{"formula": "monoclinic HfMgO₅Si", "sg": "Cc", "case": "under an applied pressure of 12 GPa", "xc": "HSE06+BSE", "binding energy of the lowest Q = 0 exciton [eV]": 0.811, "refractive index at 589 nm including excitonic effects": 1.906}